Computed values

When ThBrCl [P21/m] is calculated with r2SCAN+SOC (remark: doubtful: it includes the strain energy of another functional's geometry), the formation energy per atom is -1.9 eV atom⁻¹.

When Zn3Cd3S4Se2 [P1] is calculated with r2SCAN, the formation energy per atom is -0.8 eV atom⁻¹.

When InGa5Te3Se3 [Cm] is calculated with r2SCAN+D3(BJ), the formation energy per atom is -0.5 eV atom⁻¹.

We ran AM05 on PtNiTa₅Ti [Pmm2] and found that its formation energy per atom is -0.3 eV atom⁻¹.

When CdZnGe₂As₄ [P1] is calculated with MACE-MPA-0 (machine-learned potential), the formation energy per atom is -0.1 eV atom⁻¹.

When Ti2RuSi2 [P4/mbm] is calculated with PET-MAD-S 1.6 (machine-learned potential), the formation energy per atom is -0.8 eV atom⁻¹.

We ran r2SCAN on AlHf₂N [R-3m] and found that its formation energy per atom is -1.1 eV atom⁻¹.

We ran r2SCAN on Sn₅Ga₂Ti₄Ge [Cm] and found that its formation energy per atom is -0.2 eV atom⁻¹.

When RuZr₆Si₂ [P-62m] is calculated with PET-MAD-S 1.6 (machine-learned potential), the formation energy per atom is -0.6 eV atom⁻¹.

When RuCo6 [R-3] is calculated with HSE06 (remark: doubtful: it includes the strain energy of another functional's geometry), the formation energy per atom is -0.1 eV atom⁻¹.

When Nb₂Ti₂Pb₃BaO₁₂ [I4mm] is calculated with PBEsol, the formation energy per atom is -2.5 eV atom⁻¹.

We ran PET-OMat-S (machine-learned potential) on IrHfSb [P-42m] and found that its formation energy per atom is -0.7 eV atom⁻¹.

When Pd₄LaGe₂ [P4₂/mnm] is calculated with r2SCAN, the formation energy per atom is -0.8 eV atom⁻¹.

When GaNi₇As₂ [I4/mmm] is calculated with PBEsol, the formation energy per atom is -0.3 eV atom⁻¹.

When AlGaZn₂Ca [I-4m2] is calculated with r2SCAN, the formation energy per atom is -0.4 eV atom⁻¹.

We ran HSE06 on stannite Cu2HgSnSe4 [I-42m] and found that its formation energy per atom is -0.4 eV atom⁻¹.

When Pt₁₀AlTiP₂ [I4/mmm] is calculated with revTPSS (remark: doubtful: it includes the strain energy of another functional's geometry), the formation energy per atom is -0.6 eV atom⁻¹.

When InKCl₃ [R3] is calculated with r2SCAN, the formation energy per atom is -1.7 eV atom⁻¹.

We ran r2SCAN on In₂Ti [Cmmm] and found that its formation energy per atom is -0.2 eV atom⁻¹.

We ran r2SCAN on Cu₈AuNi₂ [C2/m] and found that its formation energy per atom is 0.0 eV atom⁻¹.

We ran optB88-vdW on Ir₂Ag₆Ru [Immm] (remark: doubtful: it includes the strain energy of another functional's geometry) and found that its formation energy per atom is 0.5 eV atom⁻¹.

When Y2Ag2Sn [P4/mbm] is calculated with PET-OMat-S (machine-learned potential), the formation energy per atom is -0.5 eV atom⁻¹.

We ran SevenNet-0 (machine-learned potential) on Si₆CSn₃Ge₂ [C2] and found that its formation energy per atom is 0.2 eV atom⁻¹.

When Cd₄Zn₂S₅Se [P1] is calculated with optB88-vdW (remark: doubtful: it includes the strain energy of another functional's geometry), the formation energy per atom is -0.8 eV atom⁻¹.

We ran vdW-DF2 on CdPb₃S₂Te₂ [Pm] and found that its formation energy per atom is -0.5 eV atom⁻¹.

When filled skutterudite Fe₄YP₁₂ is calculated with r2SCAN, the formation energy per atom is -0.5 eV atom⁻¹.

We ran PET-OMat-S (machine-learned potential) on Co₅Ir [P-62m] and found that its formation energy per atom is 0.0 eV atom⁻¹.

When In₂Ti₂N [R-3m] is calculated with vdW-DF2 (remark: doubtful: it includes the strain energy of another functional's geometry), the formation energy per atom is -0.6 eV atom⁻¹.

When Al₂Ga₂Ba₂Se₅S₃ [P1] is calculated with r2SCAN, the formation energy per atom is -1.5 eV atom⁻¹.

We ran WC on Li₃NbO₄ (lithium orthoniobate) [I-43m] (remark: doubtful: it includes the strain energy of another functional's geometry) and found that its formation energy per atom is -2.5 eV atom⁻¹.

When K₂NiF₄ (potassium tetrafluoronickelate) [I4/mmm] is calculated with PBEsol (remark: not the ground state), the formation energy per atom is -2.3 eV atom⁻¹.

When HgAgLiSiSe₄ [Pc] is calculated with r2SCAN (remark: doubtful: it includes the strain energy of another functional's geometry), the formation energy per atom is -0.6 eV atom⁻¹.